Simulation summary

We ran transition-state theory on rev-vdW-DF2//r2SCAN+rVV10 on H2 adsorbed on O-Ru(PhEt)(Et-chd·H)* on a-HfO2 (6.7 OH per nm²), formed by reaction of Ru(PhEt)(Et-chd) with O-H* (1.19 nm² of surface per supercell) (remark: not checked against measurements; one patch of a glass that a learned potential made; the precursor's own reaction is doubtful) and found that its Arrhenius activation energy of molecular desorption (250 °C) is 0.06 eV, its log10 of the rate constant of molecular desorption in s⁻¹ (150 °C) is 12.6, its log10 of the rate constant of molecular desorption in s⁻¹ (250 °C) is 12.8, its log10 of the rate constant of molecular desorption in s⁻¹ (350 °C) is 12.9 and its log10 of the rate constant of molecular desorption in s⁻¹ (450 °C) is 12.9. We ran optB88-vdW//r2SCAN+rVV10 on the reaction Ru(PhEt)(Et-chd) → Ru(PhEt)* + Et-chd* (Ru(PhEt)(Et-chd) = (1-ethyl-1,4-cyclohexadiene)(ethylbenzene)ruthenium) at a full inhibitor layer of butanethiol (bound by BuSH → C4H9S* + ½ H2; 6.1 per nm²) on bare Cu(111) (1.48 nm² cell) (remark: not checked against measurements; a structure isn't fully relaxed; a surface atom is drawn up, over an unknown barrier; from a constrained structure, not a true saddle; its electronic state is in doubt) and found that its transition-state energy (relative to the separated reactants) is 3.60 eV, its activation barrier (from the adsorbed state) is 4.45 eV and its shift of the transition-state energy by the inhibitor (inhibited less uninhibited surface, each at its best site) is 3.78 eV. When HfCl4 adsorbed on a full inhibitor layer of butanethiol (bound by BuSH → C4H9S* + ½ H2; 5.7 per nm²) on Ru(0001) with a (2×2) overlayer of 0.25 ML O in hcp hollow sites (1.76 nm² of surface per supercell) is calculated with r2SCAN+rVV10 (remark: not checked against measurements), the molecular adsorption energy (negative if bound) is -0.36 eV. We ran transition-state theory on ωB97M-V//r2SCAN+rVV10 on the reaction [C4H9O3P]H* + Hf(OtBu)4 → [C4H9O3P]Hf(OtBu)3* + tBuOH (Hf(OtBu)4 = tetrakis(tert-butoxo)hafnium) at a full inhibitor layer of butylphosphonic acid (bound by BuPO3H2 + OH* → PC4H10O3* + H2O; 3.4 per nm²), less one molecule per cell, on amorphous SiO2 surface bearing 4.1 OH groups per nm² (A = 1.45 nm², P = 10 Pa) (remark: not checked against measurements; a chelated product may be lower; an upper limit; one patch of a glass that a learned potential made; the slab has a lower form; with estimated vibrations) and found that its log10 of the rate constant of desorption of the gaseous product in s⁻¹ (250 °C) is 12.6. We ran transition-state theory on optB88-vdW//r2SCAN+rVV10 on Mo(CO)6 adsorbed on a full inhibitor layer of 3-hexyne (bound by hexyne → C6H9* + ½ H2; 2.8 per nm²) on clean TiN(100) surface (A = 1.78 nm², P = 10 Pa) (remark: not checked against measurements; its electronic state is in doubt; with estimated vibrations) and found that its log10 of the equilibrium fractional coverage by the intact molecule, ignoring reactions (250 °C) is -7.3.